- thermally activated ALD of ruthenium on Ru(10-15) using Ru(η6-C6H5Et)(η4-1,3-C6H8)/N2H4 cycles, doses: 10 Pa for 2 s then 100 Pa for 10 s, with 5 s purges, PhEt: ethylbenzene, chd: 1,3-cyclohexadiene: a mean-field microkinetic model on rev-vdW-DF2 (worse than guessing on published processes) (remark: this model missed its lab check; every site acts as a step edge in the model; the precursor already loosens a ligand as it lands; the model has no sink for the precursor's carbon, so any that stays limits growth; rests on which adsorbates are assumed to crowd each other; the precursor may go on decomposing, so the real window may end far lower; the film may be impure; by-products leave only because the model's crowding weakens their binding) lower bound of the atomic layer deposition temperature window, scanned over 50–400 °C 50 °C
- thermal ALD growth of Ir on Ir(100) with [Ir(η⁵-C5H4Me)(η⁴-1,5-C8H12)] in the first half-cycle and N2H4 in the second, doses: 10 Pa for 2 s then 100 Pa for 10 s, with 5 s purges, cod: 1,5-cyclooctadiene: a mean-field microkinetic model on rev-vdW-DF2 (worse than guessing on published processes) (remark: this model missed its lab check; the model has no sink for the precursor's carbon, so any that stays limits growth; rests on which adsorbates are assumed to crowd each other; the precursor may go on decomposing, so the real window may end far lower; the film may be impure) lower bound of the atomic layer deposition temperature window, scanned over 50–400 °C 325 °C
- thermal atomic layer deposition of Cu on Cu(111) with Cu(P(CH3)3)(C5H5) as precursor and (CH3)2NNH2 as co-reactant, doses: 10 Pa for 2 s then 100 Pa for 10 s, with 5 s purges: a mean-field microkinetic model on rev-vdW-DF2 (worse than guessing on published processes) (remark: this model missed its lab check; the precursor already loosens a ligand as it lands; the model has no sink for the precursor's carbon, so any that stays limits growth; the precursor may go on decomposing, so the real window may end far lower; the film may be impure) lower bound of the atomic layer deposition temperature window, scanned over 50–400 °C 350 °C
- thermal ALD of Ti5Si3 on Si/Ti-terminated Ti5Si3(0001) from TiI4, then SiH4, then H2, doses: 10 Pa for 2 s then 100 Pa for 10 s then 100 Pa for 10 s, with 5 s purges: a mean-field microkinetic model on r2SCAN+rVV10//rev-vdW-DF2 (worse than guessing on published processes) (remark: this model missed its lab check; near this end, growth may be false, as it's under a layer whose volatility is assumed) lower bound of the atomic layer deposition temperature window, scanned over 50–400 °C 250 °C